DFT results

| Compound | Space group | System | Functional | Result |
|---|---|---|---|---|
| CaZrSi2O7 | #5 | - | hybrid DFT (HSE06) | computed direct gap E_g,dir 6.652 eV |
| Sr2LuSbO6 | #12 | - | hybrid DFT (HSE06) | computed direct gap E_g,dir 5.561 eV; median of the energy distribution of optical transitions 10.88 eV |
| CsAgAu2Se2 | C2/m | -1.6% biaxial strain in the (001) plane | DFT (r2SCAN) | computed direct gap E_g,dir 2.212 eV |
| Si2H2Cl4 | #14 | - | OFR2 | computed direct gap E_g,dir 4.659 eV |